First-principles data

wurtzite AlN in #186, defect pair of a N vacancy defect and a Ge atom occupying an Al lattice site, charge -3, spin 1/2, about Cs symmetry, nucleus: N with 4 Al at 1.80 to 2.14 Å, 3.0 Å from the atom with the most spin
functional: r²SCAN on HSE06 geometries
remark: in a test radical the isotropic part was over 25% off the all-electron value
isotropic ¹⁴N hyperfine coupling a: 5.18 MHz
axial ¹⁴N hyperfine coupling b (A∥ = a + 2b): 1.13 MHz